Task: estimate the B3LYP-D4/C-PCM with 12 explicit outer waters result for [Y(C2H4NO2)(OH)(H2O)5]+ in aqueous media (dodecahedral, singlet, ligand bound by 1 amine N and 1 carboxyl O; ligand, in any protonation state: glycinate).
Answer: average Y–O(carboxyl) bond length 2.364 Å, average distance from yttrium to the coordinated amino nitrogen 2.504 Å, mean Y–OH bond distance 2.280 Å, d_avg(Y–OH₂) 2.450 Å, number of H-bonds donated by the solute to the outer waters 11 and no. of H-bonds accepted from outer H₂O 6